r2SCAN predicts that a (11-20)-oriented Y4Ag2InGa surface (space group R-3m, No. 166) (5.1 Å thick film) has an avg. NN distance r_NN of 2.980 Å, a film thickness (nucleus to nucleus) of 2.891 Å and a min. internuclear distance of 2.894 Å.
PBEsol gives a (100) film of MgRh2Zn2 (about 14 Å thick (on the ordered crystal's own axes), with Cd for the outermost Zn) an avg. NN distance r_NN of 2.563 Å, a geometric thickness (center to center of the outermost atoms) of 13.54 Å and a substituent–host nearest-neighbor distance in the film of 2.704 Å.
HSE06 predicts that the (100) surface of La2FeAlO6 (space group I4/m) (5.4 Å film) (remark: not the ground state) has an avg. NN distance r_NN of 1.952 Å, a film thickness (nucleus to nucleus) of 4.669 Å and a min. internuclear distance of 1.798 Å.
r2SCAN predicts that a (010)-oriented PdNi2P surface (space group Cmcm, No. 63) (8.3 Å thick film) has an avg. NN distance r_NN of 2.256 Å, a film thickness (nucleus to nucleus) of 7.197 Å and a min. internuclear distance of 2.173 Å.
r2SCAN predicts that a (11-20)-oriented Ta2Nb2CN surface (space group P3m1, No. 156) (7.8 Å thick film) has an avg. NN distance r_NN of 2.106 Å, a film thickness (nucleus to nucleus) of 6.117 Å and a min. internuclear distance of 2.018 Å.
PBEsol predicts that a (110) film of Pd2InAl (about 9 Å thick, with Zn for the outermost Al) has an avg. NN distance r_NN of 2.600 Å, a geometric thickness (center to center of the outermost atoms) of 6.876 Å and a substituent–host nearest-neighbor distance in the film of 2.653 Å.
r2SCAN predicts that a (11-20)-oriented BaRu2O6 surface (space group P-31m, No. 162) (7.9 Å thick film) has an avg. NN distance r_NN of 1.927 Å, a film thickness (nucleus to nucleus) of 7.564 Å and a min. internuclear distance of 1.708 Å.
r2SCAN predicts that a (110)-oriented CoAgCu4 surface (space group P4mm, No. 99) (5.5 Å thick film) has an avg. NN distance r_NN of 2.479 Å, a film thickness (nucleus to nucleus) of 4.186 Å and a min. internuclear distance of 2.395 Å.
r2SCAN+D3(BJ) predicts that a two-dimensional structure of ordered HfS0.5Te1.5 (space group C2/m, No. 12) (layer count 3) has an avg. NN distance r_NN of 2.698 Å, a geometric thickness (center to center of the outermost atoms) of 17.82 Å and an average interlayer distance d of 6.995 Å.
r2SCAN predicts that a (010)-oriented FeCo6Ga3 surface (space group P2_1/m, No. 11) (4.0 Å thick film) has an avg. NN distance r_NN of 2.376 Å, a film thickness (nucleus to nucleus) of 2.579 Å and a min. internuclear distance of 2.310 Å.
r2SCAN predicts that a (10-10)-oriented AgTlO2 surface (space group R-3m, No. 166) (9.9 Å thick film) has an avg. NN distance r_NN of 2.076 Å, a film thickness (nucleus to nucleus) of 9.099 Å and a min. internuclear distance of 1.933 Å.
PBEsol predicts that the (001) surface of NbIr (space group P21/m) (4.9 Å film) has an avg. NN distance r_NN of 2.655 Å, a film thickness (nucleus to nucleus) of 2.615 Å and a min. internuclear distance of 2.655 Å.
HSE06 predicts that the (010) surface of IrF4 (space group Fdd2) (14.3 Å film) has an avg. NN distance r_NN of 1.876 Å, a film thickness (nucleus to nucleus) of 15.98 Å and a min. internuclear distance of 1.819 Å.
r2SCAN predicts that a (110)-oriented Ru4RhPt3 surface (space group P4mm, No. 99) (9.5 Å thick film) has an avg. NN distance r_NN of 2.597 Å, a film thickness (nucleus to nucleus) of 7.720 Å and a min. internuclear distance of 2.495 Å.
r2SCAN predicts that a (110)-oriented La3Pt3P2 surface (space group Cmcm, No. 63) (7.8 Å thick film) has an avg. NN distance r_NN of 2.528 Å, a film thickness (nucleus to nucleus) of 7.438 Å and a min. internuclear distance of 2.311 Å.
PBEsol predicts that a (010)-oriented SbAs2Se6 surface (space group C2/c, No. 15) (10.4 Å thick film) has an avg. NN distance r_NN of 2.489 Å, a film thickness (nucleus to nucleus) of 10.32 Å and a min. internuclear distance of 2.330 Å.